First-principles data

compound  space group  system  method  remark  result
In2S7Sn3  #11  V_Sn^{0} center (site 2 of 3), 48 atoms per supercell  DFT (LDA)  -  calculated widest DOS gap near the Fermi level E_F 0.257 eV; calculated occupied-unoccupied gap 0.257 eV
Ir4Zn5  I4/mmm  (110) surface, 5.6 Å film  HSEsol  -  E_vac − E_F 5.29 eV
S2Se2VW  #1  v_V^{0} center (next to 1 S and 5 Se), 24 atoms per supercell, pure elements as reference  r²SCAN-L  doubtful: it includes the strain energy of another functional's geometry  energy of formation 4.12 eV
Au2Nb3  #139  Ru_Au center, 1 of 10 replaced  DFT-r2SCAN  -  substitution energy 0.46 eV
HfZrCSi  P4/mmm  (110) surface, 10.0 Å film  r²SCAN+SOC  -  E_vac − E_F 4.58 eV
BiF6Ni  #148  -  r²SCAN+rVV10  -  average DOS within approximately ±0.4 eV of the Fermi level 0.373 states/eV per atom; largest on-site spin moment 1.570 μ_B
NbO4Ti  #51  -  N12  doubtful: it includes the strain energy of another functional's geometry  heat of formation -2.70 eV per atom
GaAl4N2P3  I-4m2  (100) surface, 7.2 Å film  r²SCAN+D3(BJ)  -  calculated electronic band gap 0.86 eV
Al2Sc3Zn4  #12  (010)-oriented surface, 4.3 Å slab  DFT-PBEsol  doubtful: the cells may differ in a second way, such as a distortion that only some of them made, so their differences needn't come from the stated change  average DOS within approximately ±0.2 eV of the Fermi level 1.096 states/eV per atom
Ca3MnN3  #63  V_N^{0} center (6-fold site), 56 atoms per supercell, pure elements as reference  MACE-MPA-0 (machine-learned potential)  -  energy of formation 3.02 eV
Ge5Si3  Pm  Bi substituting for Si (site 2 of 3), 1 in 24  rMS-RPBEl  -  calculated widest DOS gap near the Fermi level E_F 0.300 eV; calculated occupied-unoccupied gap 0.000 eV
AgCa5  #12  -  DFT-HSE06  -  calculated electronic band gap 0.00 eV